First-principles data

| Formula | Space group | System | Theory | Remark | Result |
|---|---|---|---|---|---|
| polar Pca2₁ HfO2 with cation-site fractions of 12.5% Sc and 12.5% Ta | - | zero external stress, one special quasi-random Hf24Sc4Ta4O64 cell, domain-wall-free switching with interchange of the spacer and polar layers | r2SCAN+rVV10 | this method missed its lab check; real films switch at far lower fields | intrinsic Ec from the steepest slope of the path (forward) 16.6 MV/cm; Ec (intrinsic, max. path slope, backward) 14.7 MV/cm |
| gaseous Ru(acac)(CO) | - | name: (acetylacetonato)(carbonyl)ruthenium | ωB97M-V without VV10//ωB97X-D3(BJ) | - | μ 3.55 D |
| monoclinic HfO2(010) between TiN(001) electrodes with 7.5 more O per nm² | - | O atom (bonded to 1 Ti at 1.95 Å and 2 Hf at 2.13 to 2.17 Å; 1.6 Å from the defect's centre; 1.9 Å into the monoclinic HfO2(010) from the electrode's outer plane) at an O vacancy (2.1 Å into the monoclinic HfO2(010) from the electrode's outer plane) in a stack | DFT-r2SCAN | one small model of the interface; includes a wider rearrangement of the stack | Bader partial charge q of oxygen (ground state) -1.32 e; electron accumulation on the atom upon its core ionization, counted over bands within approx. 1 eV of the Fermi level 0.00 |
| interstitial N at the coincidence interface of Si-terminated CoSi2(111) with Ru(0001) | - | one solute atom per 0.86 nm², matched at 7:13 surface cells, rotated by 5.2°, Ru strained by 2% and 2% | DFT-PBEsol | the same calculation in r2SCAN missed its lab check; an idealized interface, with no sites tried inside the Ru; the conductor would break within itself first | effect of solute on work of separation, per solute atom, Rice-Wang (positive = cohesion-enhancing, negative = embrittling), CoSi2-side fracture surface carrying the solute -0.11 eV |
| bare Cu(111) | - | reaction [C2H5O]* + Hf(MeCp)2Me(OMe) → Me* + [C2H5O]Hf(MeCp)2(OMe) (Hf(MeCp)2Me(OMe) = methoxo(methyl)bis(methylcyclopentadienyl)hafnium) at a full inhibitor layer of ethanol (bound by EtOH → C2H5O* + ½ H2; 4.7 per nm²), 1.48 nm² cell | rev-vdW-DF2//r2SCAN+rVV10 | not checked against measurements; the separated products may be too high | E(separated products) − E(separated reactants) -0.33 eV |
| TiC | Fm-3m | interstitial W diffusion | PBEsol on r2SCAN geometries | not checked against measurements; a lower, disordered structure isn't counted | barrier to long-range 3D migration 1.87 eV; highest saddle-point energy along the W diffusion path relative to bulk W 10.89 eV; true interstitial energy above the ground-state configuration on a host lattice site 1.59 eV; migration barrier for purely interstitial diffusion, without occupying a host lattice site 0.96 eV |
| bare (100) face of TiN | - | N atom (in N2; bonded to N, and to Ti of the surface) of reacted N2O (split into N2 (on Ti) and O (on Ti)), θ = 0.86 nm⁻² | RPBE ΔSCF on r2SCAN+rVV10 geometries | its lab check passed, but had no case like this; other products may be lower | N 1s core-level binding energy (CLBE, Fermi-level reference, aligned to one measured peak) 400.14 eV; nitrogen 1s core-electron binding energy shift (ΔCEBE) from the same level in the substrate 2.92 eV |
| layer of N adatoms on the Al-terminated (110) surface of Al3Ta | - | 1.4 nm² surface supercell | rev-vdW-DF2 | not checked against measurements | mean formation energy per adsorbate at 0.7 per nm², against N2(g) -0.85 eV; mean formation energy per adsorbate at 2.2 per nm², against N2(g) -1.00 eV |
| isolated neutral Mg–Ir atom pair | - | lowest state identified, atoms colliding head-on, vs. initial relative kinetic energy | scalar-relativistic Hartree-Fock | not checked against measurements | apsis of the collision at 300 eV 0.780 Å; apsis of the collision at 1000 eV 0.549 Å; apsis of the collision at 3000 eV 0.3802 Å |
| [CF3OCHF2]⁻ (loose complex) → H⁻ + CF3OCF2 in the gas phase | - | parent molecule: difluoromethyl trifluoromethyl ether | ωB97M-V//ωB97X-D3(BJ) | not checked against measurements | reaction energy for dissociation at 0 K 4.13 eV |
| three-coordinated Si bonded to one Ge, one O and one Si near the interface of HfO2/SiO2 on Si0.75Ge0.25(001) biaxially strained to Si | - | 0.6 Å into the Si0.75Ge0.25 from interface 1, the upper (001) face of Si0.75Ge0.25 against SiO2, total charge 0, reaction: Si-H + NH3 → Si-NH2 + H2 | HISS + transition-state theory with a kT/h prefactor | one path at one site in one model; the molecule starts bonded to another atom; an end point may not be fully relaxed; more than one step, with one saddle converged; not checked against measurements | log10(kf/s⁻¹) with zero-point energy correction at 125 °C -36.2; log10(kf/s⁻¹) with zero-point energy correction at 400 °C -15.9 |
| GaN | - | (Li_Ga–H_i) defect complex, charge -1, C3v symmetry, local vibrational mode: the highest of 6, mainly a stretch of N-H | HSE06 at r2SCAN's lattice | - | harmonic frequency 3610 1/cm |